MgGeAs2 (I-42d) by r2SCAN => rigidity modulus 29 GPa, modulus of elasticity in tension 76 GPa
CuSbTe2 (R-3m) by r2SCAN+rVV10 => rigidity modulus 25 GPa, modulus of elasticity in tension 68 GPa
Mn5TeCl9 (P-3m1) by r2SCAN+rVV10 => rigidity modulus 12 GPa, modulus of elasticity in tension 32 GPa
V2Hf6Sr4Ba3As2O17 (I4/mmm) by r2SCAN => rigidity modulus 86 GPa, modulus of elasticity in tension 214 GPa
WAlO4 (Cmmm), spin-restricted by r2SCAN => rigidity modulus 153 GPa, modulus of elasticity in tension 383 GPa
L21 FeCo2Ge by r2SCAN => rigidity modulus 103 GPa, modulus of elasticity in tension 265 GPa
Ti5ReO12 (P2/c) by r2SCAN+U => rigidity modulus 61 GPa, modulus of elasticity in tension 164 GPa
La5As4H (I4/m) by r2SCAN => rigidity modulus 35.4 GPa, modulus of elasticity in tension 89 GPa